Simulation summary

formula & space group & system & method & remark & result \\
\hline
Y3PtGa3 & P-1 & neutral Pt-on-Ga antisite (next to 1 Ga and 3 Pt), 28-atom cell & DFT (r2SCAN) & - & density of states within about 0.4 eV of the Fermi level 0.602 states/eV per atom \\
Ba$_5$Ag$_3$ & Fmmm, #69 & - & HISS & - & density of states within about 0.4 eV of the Fermi level 0.781 states/eV per atom \\
La2Co3RhPt6 & C2/m & - & DFT (r2SCAN) & not the ground state & density of states within about 0.4 eV of the Fermi level 0.613 states/eV per atom; spin polarisation near the Fermi level -30.70 %; shear modulus (Hill average) 54.71 GPa; Young's modulus (Hill average) 147.7 GPa; largest spin moment on one atom 2.176 μB; energy of mixing from LaRh2Pt3 and LaCo2Pt3 in the Cmmm structure 4.761 meV/atom \\
Ta2W3 & R-3m & neutral W vacancy (next to 4 Ta and 4 W), 35-atom cell & r²SCAN+SOC & - & density of states within about 0.4 eV of the Fermi level 0.555 states/eV per atom \\
AgCu$_4$AuSn$_2$ & Amm2, #38 & neutral $\mathrm{Cu_{Au}}$ defect, 32-site supercell & hybrid DFT (HSE06) & - & density of states within about 0.4 eV of the Fermi level 0.215 states/eV per atom \\
NbIr & P4/mmm & As substituting for Ir, 1 in 16 & vdW-DF-C09 & - & density of states within about 0.4 eV of the Fermi level 0.772 states/eV per atom \\
Co$_2$HfSi$_2$ & I4/mmm, #139 & $\mathrm{In_{Hf}}$ defect, 1 in every 5 substituted & DFT (r2SCAN) & - & density of states within about 0.4 eV of the Fermi level 0.496 states/eV per atom \\
Zr6IrBi2 & P-62m, no. 189 & - & DFT (LDA) & - & density of states within about 0.4 eV of the Fermi level 0.867 states/eV per atom \\
LaBiRu$_2$O$_6$ & R3, #146 & $\mathrm{Pb_{Bi}}$ defect, 1 in every 4 substituted & v2-sregTM & doubtful: the average over energy may be far from the value at the Fermi level itself, and can even change the other way & density of states within about 0.4 eV of the Fermi level 0.737 states/eV per atom \\
AlNbCN & P3m1, #156 & - & OFR2 & - & density of states within about 0.4 eV of the Fermi level 0.474 states/eV per atom \\
Sn$_2$Ge$_5$C & Pm, #6 & - & DFT-PBEsol & - & density of states within about 0.4 eV of the Fermi level 0.190 states/eV per atom \\
La$_4$Zn$_3$Si$_5$ & P$\bar{6}$m2, #187 & $\mathrm{Al_{Zn}}$ defect (site 2 of 2), 1 in every 9 substituted & hybrid DFT (HSE06) & - & density of states within about 0.4 eV of the Fermi level 0.347 states/eV per atom \\